Simulation summary

DFT (PBE) predicts that orthorhombic B4TaV [Immm] has an average distance from V to its 12 nearest neighbors of 2.379 Å.